Simulation summary

SnSiWO6 [R3, No. 146], +1.5% [0001] uniaxial strain
functional: PET-OMat-S (machine-learned potential)
atomic volume: 13.6 A^3/atom

TiTa2W2Cr [C2/m, No. 12], +1.2% [100] uniaxial strain
functional: SevenNet-l3i5 (machine-learned potential)
atomic volume: 16.4 A^3/atom

SnWO5 [Pmn21, No. 31]
functional: PBE
atomic volume: 14.7 A^3/atom

HfSiC2 [P63mc, No. 186]
functional: PBE
atomic volume: 13.3 A^3/atom

ordered Sn0.5Ge0.5O2 [Cmmm, No. 65]
functional: MACE-MPA-0 (machine-learned potential)
atomic volume: 11.1 A^3/atom

HgPBr [Cm, No. 8], -1.5% equibiaxial strain in (001)
functional: PBE+D3(BJ)
atomic volume: 27.8 A^3/atom

TiSiC2 [P3m1, No. 156], +1% [0001] uniaxial strain
functional: PET-MAD-S 1.6 (machine-learned potential)
atomic volume: 11.8 A^3/atom

NbMoCr2N2 [P4mm, No. 99]
functional: PBE
atomic volume: 11.0 A^3/atom